Calculations on Cl adsorbed on Al-terminated Al3Ti(110) (Cl at its most stable site, 1.4 atoms/nm²) with rev-vdW-DF2 yield a Cl z-coordinate relative to the top atoms of the clean slab (positive towards vacuum) of 1.96 Å, a shortest d(Cl–Al) of 2.39 Å and a Bader net atomic charge Q(Cl) of -0.87 e.